Simulation summary

MgY2Ag [Fm-3m] was studied in HSE06, where its formation energy equals -0.20 eV/atom.

AgBC4N4 [P-43m] was studied in r2SCAN+D3(BJ)-ATM, where its formation energy equals 0.28 eV/atom.

Pd6Ge2Si [P-6] was studied in HSE06, where its formation energy equals -0.77 eV/atom.

NaLi2Ce3S6 [C2/m] was studied in PET-OMat-S (machine-learned potential), where its formation energy equals -1.74 eV/atom.

Within SevenNet-0 (machine-learned potential), RbK2ReO4 [I-4] is found to have a formation energy of -1.61 eV/atom.

IrGe2 [Pnnm] was studied in r2SCAN+rVV10, where its formation energy equals -0.23 eV/atom.

Within r2SCAN+rVV10, Al7P4Sb3 [R3m] (remark: doubtful: it includes the strain energy of another functional's geometry) is found to have a formation energy of -0.42 eV/atom.

KRbAl2S4 [Pm] was studied in WC, where its formation energy equals -1.29 eV/atom.